First-principles data

diamond cubic Si (Fd-3m), Pt at an interstitial site (Pt_{i}), paramagnetic S = 1/2 center, net charge +1, roughly C2h geometry by HSE06 (remark: probably depends on the cell's size) → net spin on all the Pt atoms 0.08 electrons, net spin on all the Si atoms 0.92 electrons